Compound & Space group & System & Theory & Result \\
\hline
rhombohedral Rb$_{2}$MnU$_{3}$O$_{11}$ & R-3c & T/K = 600 & r²SCAN+U & percentage ratio of third-order to harmonic forces under classical thermal sampling 20; percent of heat-carrying phonon scattering due to four-phonon processes 15; wave-like tunneling share of κ$_{L}$ in percent 36 \\
ZnNi9O10 & P-1 & at 300 K & r²SCAN+U & percentage ratio of third-order to harmonic forces under classical thermal sampling 17; percent of heat-carrying phonon scattering due to four-phonon processes 6 \\